Simulation summary

According to transition-state theory on ωB97M-V//r2SCAN+rVV10, tricarbonyl(trimethylenemethane)ruthenium adsorbed on (-111) facet of monoclinic HfO2 bearing 2.3 terminal and 6.9 bridging chlorine atoms per square nanometer (A = 1.31 nm² per cell) (remark: not checked against measurements; includes the strain of a crowded layer) has a common logarithm of k_des in s⁻¹ for the molecularly adsorbed species leaving intact at 150 °C of 11.4 and a common logarithm of k_des in s⁻¹ for the molecularly adsorbed species leaving intact at 250 °C of 12.5.
According to transition-state theory on r2SCAN+rVV10, the reaction O-[C3H9Si]* + Ta(NtBu)(NMe2)3 → O-Ta(NtBu)(NMe2)2* + [C3H9Si]NMe2 (Ta(NtBu)(NMe2)3 = (tert-butylimido)tris(dimethylamido)tantalum) at a full inhibitor layer of (dimethylamino)trimethylsilane (bound by SiMe3(NMe2) + H* → SiC3H9* + C2H7N; 2.8 per nm²), less one molecule per cell, on amorphous SiO2 with 4.1 OH/nm² (in-plane cell area 1.45 nm², pressure of the gas 10 Pa) (remark: not checked against measurements; from a constrained structure, not a true saddle; one patch of a glass that a learned potential made; the slab has a lower form; the true top may be higher; with estimated vibrations) has a log10 of net reaction events per site per second at 150 °C, disregarding competing reactions of -14.8, a log10 of net reaction events per site per second at 250 °C, disregarding competing reactions of -12.7 and a log10 of net reaction events per site per second at 350 °C, disregarding competing reactions of -11.2.
According to transition-state theory on optB88-vdW//r2SCAN+rVV10, the reaction LaCp3 → C15H14La* + H* (by C-H scission, on the surface's metal atoms; LaCp3 = tris(cyclopentadienyl)lanthanum) on bare (100) face of TiN (in-plane cell area 1.16 nm², pressure of the gas 10 Pa) (remark: r2SCAN+rVV10 missed its lab check on sticking probabilities) has an Arrhenius activation energy for reaction from the adsorbed state (250 °C) of 1.02 eV, a log k (base 10, k in s⁻¹) for the surface reaction from the adsorbed state at 250 °C of 3.8, a log10 kr (reverse reaction, kr in s⁻¹) at 250 °C of 2.4 and a log10 γ (γ = reaction probability per collision) at 250 °C of -3.2.
At the rev-vdW-DF2//r2SCAN+rVV10 level, the reaction [C8H17O3P]H* + RuO4 → [C8H17O3P]RuO3(OH)* at a full inhibitor layer of octylphosphonic acid (bound by OctPO3H2 → PC8H18O3* + ½ H2; 5.4 per nm²), less one molecule per cell, on bare (111) face of copper (A = 1.48 nm² per cell) (remark: not checked against measurements; the reference layer relaxed to a lower form) shows a reaction energy with the products still adsorbed, referenced to the separated reactants of -1.48 eV.